DFT results

At the RPBE on rescaled r²SCAN geometries level, a free-standing 0.64 nm thick (001) film of TiSi2 (titanium disilicide) (space group Fddd) (a < b < c setting, 3 atomic layers thick, ordered Cl adlayer on the top surface at 5.1 atoms/nm², T = 300 K, transport along [1-10]) (remark: not checked against measurements) shows a ballistic-limit G/W of 5.17 G₀/nm, a G_ballistic/A of 0.621 ×10¹⁵ S/m², a ballistic conductance per unit area normalised by its bulk value of 1.01, an electrical conductivity normalized to the bulk value for the same constant relaxation time of 0.466 and a ballistic conductance normalized to the clean-film value in the same crystallographic direction of 1.18.
According to PBEsol + non-self-consistent spin-orbit coupling on rescaled r²SCAN geometries, a free-standing 1.82 nm thick (111) film of Mo (molybdenum) (space group Im-3m) (20-layer slab at 300 K, current in the [10-1] direction) (remark: not checked against measurements) has a ballistic electrical conductance per unit width with a rigid -0.2 eV shift of the Fermi level of 11.8 G₀/nm, a ballistic electrical conductance per unit width with a rigid -0.1 eV shift of the Fermi level of 10.0 G₀/nm, a ballistic electrical conductance per unit width with a rigid +0.1 eV shift of the Fermi level of 9.45 G₀/nm and a ballistic electrical conductance per unit width with a rigid +0.2 eV shift of the Fermi level of 10.6 G₀/nm.
According to r²SCAN on rescaled PBEsol geometries, a free-standing 1.84 nm thick (100) film of CoAl (cobalt aluminide) (space group Pm-3m) (13 atomic layers, Al-terminated on both sides, T = 300 K, transport along [011]) (remark: not checked against measurements) has a ballistic-limit G/W of 11.3 G₀/nm, a G_ballistic/A of 0.479 ×10¹⁵ S/m², a ballistic conductance per unit area normalised by its bulk value of 1.26, an electrical conductivity normalized to the bulk value for the same constant relaxation time of 1.31 and a G↑/(G↑ + G↓) in the ballistic limit (↑ = majority spin) of 70 %.
According to RPBE on rescaled r²SCAN geometries, a free-standing 1.76 nm thick (11-20) film of Ru (ruthenium) (space group P6_3/mmc) (13-layer slab at 300 K, current in the [1-100] direction) (remark: not checked against measurements; functionals differ widely on its moments) has a ballistic-limit G/W of 16.9 G₀/nm, a G_ballistic/A of 0.734 ×10¹⁵ S/m², a ballistic conductance per unit area normalised by its bulk value of 0.531, an electrical conductivity normalized to the bulk value for the same constant relaxation time of 0.241 and a G↑/(G↑ + G↓) in the ballistic limit (↑ = majority spin) of 52 %.
According to PBEsol on rescaled r²SCAN geometries, a free-standing 3.03 nm thick (111) film of IrAl (space group Pm-3m) (35 atomic layers, both faces Al-terminated, 300 K, current along [10-1]) (remark: not checked against measurements) has a ballistic-limit G/W of 11.8 G₀/nm, a G_ballistic/A of 0.302 ×10¹⁵ S/m², a ballistic conductance per unit area normalised by its bulk value of 0.942 and an electrical conductivity normalized to the bulk value for the same constant relaxation time of 0.763.
At the DFT-r2SCAN level, a free-standing 0.35 nm thick (10-10) film of VSi2 (vanadium disilicide) (space group P6_222) (atomic layers: 5, termination: Si on both faces, as-cut spacing to next Si layer: 0.64 Å, temperature: 300 K, transport direction: [1-210]) (remark: not checked against measurements; magnetic here, unlike the bulk, perhaps spuriously; functionals differ widely on its moments) shows a ballistic-limit G/W of 2.76 G₀/nm, a G_ballistic/A of 0.612 ×10¹⁵ S/m², a ballistic conductance per unit area normalised by its bulk value of 1.50, an electrical conductivity normalized to the bulk value for the same constant relaxation time of 3.64 and a G↑/(G↑ + G↓) in the ballistic limit (↑ = majority spin) of 50 %.
According to RPBE on rescaled r²SCAN geometries, a free-standing 1.09 nm thick (110) film of Ir (iridium) (space group Fm-3m) (8 atomic layers thick, top surface covered by an ordered fluorine overlayer at 9.5 atoms nm⁻², T = 300 K, current ∥ [1-10]) (remark: not checked against measurements; functionals differ widely on its moments) has a ballistic-limit G/W of 18.6 G₀/nm, a G_ballistic/A of 1.31 ×10¹⁵ S/m², a ballistic conductance per unit area normalised by its bulk value of 0.659 and an electrical conductivity normalized to the bulk value for the same constant relaxation time of 0.457.
According to PBEsol on rescaled r²SCAN geometries, a free-standing 0.78 nm thick (001) film of WSi2 (space group I4/mmm) (6 atomic layers, both faces Si-terminated and cut 1.29 Å above the next W layer, 300 K, current along [110]) (remark: not checked against measurements) has a ballistic electrical conductance per unit width with a rigid -0.2 eV shift of the Fermi level of 7.63 G₀/nm, a ballistic electrical conductance per unit width with a rigid -0.1 eV shift of the Fermi level of 5.97 G₀/nm, a ballistic electrical conductance per unit width with a rigid +0.1 eV shift of the Fermi level of 6.97 G₀/nm and a ballistic electrical conductance per unit width with a rigid +0.2 eV shift of the Fermi level of 6.94 G₀/nm.